Calculated properties

Mn-Pt-Zn compound Mn₂Pt₅Zn in Pbam | DFT (r2SCAN) | nearest-neighbour bond length d(Pt–Zn) 2.64 Å | nearest-neighbour bond length d(Mn–Pt) 2.70 Å
YbFeB4 in Pbam | DFT (r2SCAN) | distance between nearest boron atoms 1.71 Å | nearest-neighbour bond length d(Fe–B) 2.19 Å | nearest-neighbour bond length d(Yb–B) 2.53 Å
C₆H₁₂PON₃ in R3m | r2SCAN+rVV10 | nearest-neighbour bond length d(C–H) 1.09 Å | nearest-neighbour bond length d(C–N) 1.47 Å | nearest-neighbour bond length d(P–O) 1.50 Å
triple perovskite Ta₂NiSr₃O₉ | r2SCAN+U | nearest-neighbour bond length d(Ta–O) 1.91 Å | nearest-neighbour bond length d(Ni–O) 2.04 Å | nearest-neighbour bond length d(Sr–O) 2.81 Å
Ta14VW in Cmmm | DFT (r2SCAN) | nearest-neighbour bond length d(Ta–W) 2.77 Å | nearest-neighbour bond length d(Ta–V) 2.78 Å | distance between nearest tantalum atoms 2.84 Å
γ-BiB₃O₆ in P2₁/c | DFT (r2SCAN) | nearest-neighbour bond length d(B–O) 1.43 Å | nearest-neighbour bond length d(Bi–O) 2.23 Å
HfZr4N in C2/c | DFT (r2SCAN) | nearest-neighbour bond length d(Zr–N) 2.25 Å | nearest-neighbour bond length d(Hf–Zr) 3.19 Å
ordered Sr₀.₅Ca₀.₅Au₂ in P6/mmm | DFT (r2SCAN) | distance between nearest gold atoms 2.73 Å | nearest-neighbour bond length d(Ca–Au) 3.21 Å | nearest-neighbour bond length d(Sr–Au) 3.41 Å
Bi2CuNbO6 in P21/c | DFT (r2SCAN) | nearest-neighbour bond length d(Cu–O) 1.90 Å | nearest-neighbour bond length d(Nb–O) 1.96 Å | nearest-neighbour bond length d(Bi–O) 2.11 Å
SrSbTeO₆ in P3̄1c | DFT (r2SCAN) | nearest-neighbour bond length d(Sb–O) 2.00 Å | nearest-neighbour bond length d(Te–O) 2.06 Å | nearest-neighbour bond length d(Sr–O) 2.57 Å
Hf-Ni-Rh-Pd compound HfNiRhPd in Pmmm | DFT (r2SCAN) | nearest-neighbour bond length d(Hf–Rh) 2.70 Å | nearest-neighbour bond length d(Ni–Pd) 2.70 Å
potassium lithium actinium iodide (KLi₂AcI₆) in R3 | r2SCAN+rVV10 | nearest-neighbour bond length d(Li–I) 2.95 Å | nearest-neighbour bond length d(Ac–I) 3.27 Å | nearest-neighbour bond length d(K–I) 3.39 Å
PbPdIrO6 in P-31c | DFT (r2SCAN) | nearest-neighbour bond length d(Ir–O) 1.94 Å | nearest-neighbour bond length d(Pd–O) 2.00 Å | nearest-neighbour bond length d(Pb–O) 2.45 Å
IrZnB in P21/m | DFT (r2SCAN) | distance between nearest boron atoms 1.92 Å | nearest-neighbour bond length d(Ir–B) 2.16 Å | nearest-neighbour bond length d(Zn–B) 2.32 Å
Sc2Cr4Ge3C3 in C2/c | DFT (r2SCAN) | nearest-neighbour bond length d(Cr–C) 2.01 Å | nearest-neighbour bond length d(Sc–C) 2.25 Å | nearest-neighbour bond length d(Cr–Ge) 2.66 Å
gallium thorium selenide (GaTh₄Se₃) in Pm3̄m | r2SCAN+rVV10 | nearest-neighbour bond length d(Ga–Th) 2.98 Å | nearest-neighbour bond length d(Th–Se) 2.98 Å
Y₅AsTe₅ in C2/m | r2SCAN+rVV10 | nearest-neighbour bond length d(Y–As) 2.86 Å | nearest-neighbour bond length d(Y–Te) 3.00 Å
Nb2VZn in P4/mmm | DFT (r2SCAN) | nearest-neighbour bond length d(Nb–V) 2.72 Å | nearest-neighbour bond length d(Nb–Zn) 2.77 Å
iron rhodium germanide (FeRhGe₂) in Pmc2₁ | DFT (r2SCAN) | nearest-neighbour bond length d(Rh–Ge) 2.42 Å | nearest-neighbour bond length d(Fe–Ge) 2.45 Å
Hf2FeSi in Cmcm | DFT (r2SCAN) | nearest-neighbour bond length d(Fe–Si) 2.44 Å | nearest-neighbour bond length d(Hf–Fe) 2.66 Å | nearest-neighbour bond length d(Hf–Si) 2.77 Å
Ra2La2Fe4O11 in Cmmm | r2SCAN+U | nearest-neighbour bond length d(Fe–O) 1.91 Å | nearest-neighbour bond length d(La–O) 2.60 Å | nearest-neighbour bond length d(Ra–O) 2.83 Å
ScNpO4 in Cmmm | r2SCAN+U | nearest-neighbour bond length d(Np–O) 2.06 Å | nearest-neighbour bond length d(Sc–O) 2.08 Å
Sc-Zn-In compound Sc₂ZnIn in Fm3̄m | DFT (r2SCAN) | nearest-neighbour bond length d(Sc–In) 2.99 Å | nearest-neighbour bond length d(Sc–Zn) 2.99 Å
sodium iridium bromide (Na₂IrBr₆) in P3̄1m | r2SCAN+rVV10 | nearest-neighbour bond length d(Ir–Br) 2.49 Å | nearest-neighbour bond length d(Na–Br) 2.89 Å